At the r²SCAN+rVV10 level, a (0001)-oriented surface of V4Bi2BaO16 in P-3 shows a semilocal ionisation energy of 9.58 eV and a semilocal electron affinity of 7.74 eV.
According to DFT (r2SCAN), a (001)-oriented surface of BiSrBaCs3O6 in C2 (remark: about 1.4 eV more on a face of like energy) has a semilocal ionisation energy of 1.92 eV and a semilocal electron affinity of -0.09 eV.
At the DFT (r2SCAN) level, a (0001)-oriented surface of HoLiTe2 in R-3m (remark: 4f levels left out) shows a semilocal ionisation energy of 4.33 eV and a semilocal electron affinity of 2.98 eV.
At the r²SCAN+rVV10 level, a (10-14)-oriented surface of ordered BaTe0.5S0.5 in R-3m shows a semilocal ionisation energy of 4.35 eV and a semilocal electron affinity of 2.48 eV.
At the DFT (r2SCAN) level, the (001) surface of ZnRhF7 in Imma shows a semilocal ionisation energy of 8.92 eV and a semilocal electron affinity of 8.46 eV.
At the r²SCAN+rVV10 level, a (010)-oriented surface of Na2SO4-V shows a semilocal ionisation energy of 7.40 eV and a semilocal electron affinity of 1.42 eV.
At the r²SCAN+rVV10 level, a (0001)-oriented surface of BeGe3N3F5 in P-31m shows a semilocal ionisation energy of 10.79 eV and a semilocal electron affinity of 9.76 eV.
At the DFT (r2SCAN) level, a (101)-oriented surface of Mg2Ba8Li6NF23 in I4/mmm (remark: about 1.0 eV more on a face of like energy) shows a semilocal ionisation energy of 2.69 eV and a semilocal electron affinity of -0.19 eV.
According to r²SCAN+rVV10, a (101)-oriented surface of ScBiO4 in P2/c (remark: about 1.3 eV less on a face of like energy) has a semilocal ionisation energy of 7.09 eV and a semilocal electron affinity of 5.52 eV.
At the DFT (r2SCAN) level, a (110)-oriented surface of AlY3O6 in Cmc21 shows a semilocal ionisation energy of 5.47 eV and a semilocal electron affinity of 0.36 eV.
At the r²SCAN+rVV10 level, a (0001)-oriented surface of AlGeSe in R-3m (against: TiO2) shows a semilocal ionisation energy of 4.56 eV and a semilocal electron affinity of 3.48 eV.
According to r²SCAN+rVV10, the (010) surface of InNHBr in Pmn21 has a semilocal ionisation energy of 6.77 eV and a semilocal electron affinity of 4.78 eV.
At the r²SCAN+rVV10 level, the (001) surface of BiInF8 in C2/c shows a semilocal ionisation energy of 11.05 eV and a semilocal electron affinity of 7.44 eV.
At the r²SCAN+rVV10 level, the (10-1) surface of Sr3GeSi2O9 in C2/c shows a semilocal ionisation energy of 7.26 eV and a semilocal electron affinity of 2.54 eV.
According to r²SCAN+rVV10, a (1-10)-oriented surface of Mo2V2O11 in P1 has a semilocal ionisation energy of 8.15 eV and a semilocal electron affinity of 6.49 eV.
At the r²SCAN+rVV10 level, the (001) surface of Ti13W2O32 in C2 shows a semilocal ionisation energy of 8.92 eV and a semilocal electron affinity of 7.44 eV.
At the r²SCAN+rVV10 level, a (001)-oriented surface of MoTiCrO8 in P21/m shows a semilocal ionisation energy of 8.90 eV and a semilocal electron affinity of 6.78 eV.
At the r²SCAN+rVV10 level, a (010)-oriented surface of Cd5S5HCl in Pmn21 shows a semilocal ionisation energy of 6.54 eV and a semilocal electron affinity of 4.88 eV.
According to r²SCAN+rVV10, the (001) surface of CsW6O16F5 in P1 has a semilocal ionisation energy of 9.35 eV and a semilocal electron affinity of 6.27 eV.
According to DFT (r2SCAN), the (102) surface of Hf2ZrO6 in P42/nmc (against: GaN) (remark: about 0.6 eV more on a face of like energy) has a semilocal ionisation energy of 6.95 eV and a semilocal electron affinity of 2.03 eV.
At the r²SCAN+rVV10 level, a (010)-oriented surface of AgNaF4 in Cmc21 (remark: the crystal distorts in a learned potential) shows a semilocal ionisation energy of 9.06 eV and a semilocal electron affinity of 6.83 eV.
According to r²SCAN+rVV10, a (0001)-oriented surface of GeAsS3Cl in P-3 has a semilocal ionisation energy of 6.44 eV and a semilocal electron affinity of 3.75 eV.
According to r²SCAN+rVV10, a (010)-oriented surface of AlLiRb2As2 in Ibam has a semilocal ionisation energy of 1.70 eV and a semilocal electron affinity of -0.51 eV.
At the DFT (r2SCAN) level, the (001) surface of CaBi6O4(PO4)4 in P-1 (against: InP) (remark: about 1.2 eV more on a face of like energy) shows a semilocal ionisation energy of 6.04 eV and a semilocal electron affinity of 1.88 eV.